First-principles data

crystal; case; functional; remark; result
cluster of 3 Pd atoms on the bare GaAs(110) surface; lowest form found, unreacted with the surface; PBEsol; "the same calculation in r2SCAN+rVV10 missed its lab check; an atom lies within the surface; a much lower form may have been missed; rests on an intact structure that is metastable against reacting with the surface; the heaped form may be barely stable, or a saddle; the flat form isn't level"; "binding energy per atom against isolated adatoms (positive if bound) -0.07 eV; energy to detach one atom as an isolated adatom -0.05 eV; energy per atom relative to the bulk metal 0.35 eV; binding energy per atom against free atoms (positive if bound) 4.09 eV"
gaseous Co(vtms)(NO); name: nitrosyl(vinyltrimethylsilane)cobalt; ωB97M-V//ωB97X-D3(BJ); "not checked against measurements; spin-contaminated; a ground state's spin is unsure"; adiabatic ionization energy 6.45 eV